DFT results

amorphous Ga-Zn oxide (Ga:Zn = 5:1), O atom (bonded to 3 Ga; 2.60 Å from the defect) at an O vacancy holding one H (charge +1; as H on metal; the missing O was bonded to 3 Ga; nearest metals Ga at 1.6 Å, Ga at 2.0 Å, Ga at 3.0 Å, Ga at 3.1 Å and Zn at 3.3 Å) | LAK on r2SCAN geometries (remark: such values missed their lab check; a learned potential made the glass; includes a lasting rearrangement of the glass) | nuclear quadrupole coupling constant C_Q of ¹⁷O: 3.95 MHz
reaction Co(Me-amd)2(g) + 2 HCHO(g) → Co(s) + 2 C2H2(g) + 4 HCN(g) + 2 CO(g) + 7 H2(g), Me-amd: N,N'-dimethylacetamidinate | ωB97M(2) with measured sublimation enthalpies (remark: the same calculation in ωB97M-V missed its lab check) | reaction enthalpy at 298 K: 9.11 eV
HfZrO4 in Cmmm, Sc on Zr's site, in the growth that favours it most, with chemical potentials relative to the elements of -8.01 eV for Sc and -9.04 eV for Zr | r2SCAN with HSE06 band edges (remark: the host itself is unstable; the chemical potentials are unsure; not checked against measurements) | E_f(q = +1, E_F = E_VBM): 1.64 eV | E_f(q = -1, E_F = E_VBM): 2.25 eV | E_form (E_F at midgap): -0.40 eV
interstitial S in the Pd(100) subsurface, 1.6 S atoms/nm², most stable site 2.15 to 4.3 Å deep | r2SCAN+rVV10 on rescaled rev-vdW-DF2 geometries (remark: the same calculation in rev-vdW-DF2 missed its lab check on pure metals) | S absorption energy relative to H2S(g) − H2(g) (negative if exothermic): 0.03 eV | energy relative to the S adatom: 2.68 eV
Si-H scission by HF (aq., SiH(SiH3)2-H cluster for Si), no further explicit waters, etchant at 1 mol/L, direct path with no adduct | ωB97M-V/SMD//B3LYP-D4 (remark: this method missed its lab check) | Gibbs energy of activation at 25 °C taken as the largest increase from the reactants or any preceding minimum: 169.2 kJ/mol | log10 k (Eyring, per bond, k in s⁻¹, 25 °C, 1 M etchant): -16.9 | dilute-limit log k at 25 °C (k = second-order Eyring rate constant per bond in M⁻¹ s⁻¹): -16.9
non-crystalline In-Ga oxide of metal composition In:Ga = 1:2, O atom (bonded to 3 Ga; 3.75 Å from the defect) at interstitial H (charge -1; as H on metal; nearest metals Ga at 1.8 Å, In at 2.0 Å, In at 2.1 Å, Ga at 3.0 Å and Ga at 3.6 Å) | HSE06 on r2SCAN geometries (remark: such values missed their lab check; a learned potential made the glass; usually not the lowest form at this charge) | nuclear quadrupole coupling constant C_Q of ¹⁷O: 5.20 MHz
surface reaction Al(CH3CH(CH2)CH3)(Cp)(ads) → Al(Cp)(ads) + CH3CH(CH2)CH3(ads) on RuAl(110) with Al/Ru termination | RPBE//rev-vdW-DF2 (remark: this method puts whole depositions too far uphill; an adsorbate's ring lies on the surface, and has nearly left its metal) | ΔE of reaction with adsorbates at infinite separation: 0.49 eV
baddeleyite (ZrO2), C on the O site, on the O site with 4 Zr neighbours at a mean 2.21 Å, net spin 1 μB at charge -1 and 0 μB at charge -2 | HSE06 hybrid DFT (remark: one charge is never the lowest (negative U)) | double acceptor level (-1/-2) above E_v: 2.79 eV | double acceptor level (-1/-2) below E_c: 2.50 eV